DFT results

At the r²SCAN level, ordered Ba$_{0.75}$Sr$_{0.25}$MgF$_4$ in Cm shows an average atomic basin volume of barium from Bader analysis of 23.1 Å³, an average atomic basin volume of strontium from Bader analysis of 17.3 Å³, an average atomic basin volume of magnesium from Bader analysis of 4.5 Å³ and an average atomic basin volume of fluorine from Bader analysis of 14.8 Å³. According to r²SCAN, LaCeCd$_2$As$_2$O$_2$ in P4mm has an average atomic basin volume of lanthanum from Bader analysis of 20.3 Å³, an average atomic basin volume of cerium from Bader analysis of 19.7 Å³, an average atomic basin volume of cadmium from Bader analysis of 19.4 Å³, an average atomic basin volume of arsenic from Bader analysis of 29.1 Å³ and an average atomic basin volume of oxygen from Bader analysis of 13.5 Å³. At the r²SCAN+rVV10 level, C$_7$H$_5$FN$_2$S in P2$_1$/c shows an average atomic basin volume of carbon from Bader analysis of 9.5 Å³, an average atomic basin volume of hydrogen from Bader analysis of 5.1 Å³, an average atomic basin volume of nitrogen from Bader analysis of 15.9 Å³, an average atomic basin volume of sulfur from Bader analysis of 23.7 Å³ and an average atomic basin volume of fluorine from Bader analysis of 16.8 Å³. According to r²SCAN, Mg4NiIr in P4/mmm has an average atomic basin volume of magnesium from Bader analysis of 6.8 Å³, an average atomic basin volume of nickel from Bader analysis of 35.5 Å³ and an average atomic basin volume of iridium from Bader analysis of 37.1 Å³. At the r²SCAN+rVV10 level, Na$_2$BeTe$_2$ in Ibam shows an average atomic basin volume of sodium from Bader analysis of 10.2 Å³, an average atomic basin volume of beryllium from Bader analysis of 3.2 Å³ and an average atomic basin volume of tellurium from Bader analysis of 53.2 Å³. According to r²SCAN, Sc$_2$Sn in Pnma has an average atomic basin volume of scandium from Bader analysis of 15.0 Å³ and an average atomic basin volume of tin from Bader analysis of 38.9 Å³. At the r²SCAN+U level, Fe-cordierite (Fe$_2$Al$_4$Si$_5$O$_{18}$) shows an average atomic basin volume of iron from Bader analysis of 10.6 Å³, an average atomic basin volume of aluminum from Bader analysis of 3.5 Å³, an average atomic basin volume of silicon from Bader analysis of 2.7 Å³ and an average atomic basin volume of oxygen from Bader analysis of 17.2 Å³. At the r²SCAN level, Zr$_2$MnRh in Fm$\bar{3}$m shows an average atomic basin volume of zirconium from Bader analysis of 14.9 Å³, an average atomic basin volume of manganese from Bader analysis of 17.9 Å³ and an average atomic basin volume of rhodium from Bader analysis of 24.1 Å³. According to r²SCAN, Cs$_2$TiO$_2$S in Cmcm has an average atomic basin volume of cesium from Bader analysis of 33.0 Å³, an average atomic basin volume of titanium from Bader analysis of 8.3 Å³, an average atomic basin volume of oxygen from Bader analysis of 16.1 Å³ and an average atomic basin volume of sulfur from Bader analysis of 32.9 Å³. According to r²SCAN, SrPtSn in Pnma has an average atomic basin volume of strontium from Bader analysis of 18.6 Å³, an average atomic basin volume of platinum from Bader analysis of 30.1 Å³ and an average atomic basin volume of tin from Bader analysis of 24.4 Å³. At the r²SCAN+rVV10 level, In$_2$I$_2$Br in P1 shows an average atomic basin volume of indium from Bader analysis of 30.0 Å³, an average atomic basin volume of iodine from Bader analysis of 49.6 Å³ and an average atomic basin volume of bromine from Bader analysis of 38.7 Å³. At the r²SCAN level, Sr3Pd6As4P2 in Immm shows an average atomic basin volume of strontium from Bader analysis of 17.7 Å³, an average atomic basin volume of palladium from Bader analysis of 18.9 Å³, an average atomic basin volume of arsenic from Bader analysis of 21.7 Å³ and an average atomic basin volume of phosphorus from Bader analysis of 17.2 Å³. At the r²SCAN level, Pr3Si2 in P4/mbm shows an average atomic basin volume of praseodymium from Bader analysis of 25.8 Å³ and an average atomic basin volume of silicon from Bader analysis of 29.4 Å³. According to r²SCAN, ZrMo$_3$B$_2$C$_2$ in Amm2 has an average atomic basin volume of zirconium from Bader analysis of 10.7 Å³, an average atomic basin volume of molybdenum from Bader analysis of 12.7 Å³, an average atomic basin volume of boron from Bader analysis of 8.8 Å³ and an average atomic basin volume of carbon from Bader analysis of 10.8 Å³. At the r²SCAN level, Ca2AuZn in Amm2 shows an average atomic basin volume of calcium from Bader analysis of 15.9 Å³, an average atomic basin volume of gold from Bader analysis of 39.1 Å³ and an average atomic basin volume of zinc from Bader analysis of 31.6 Å³. At the r²SCAN+rVV10 level, CaSn$_5$Se$_6$ in C2/m shows an average atomic basin volume of calcium from Bader analysis of 14.1 Å³, an average atomic basin volume of tin from Bader analysis of 23.7 Å³ and an average atomic basin volume of selenium from Bader analysis of 31.7 Å³.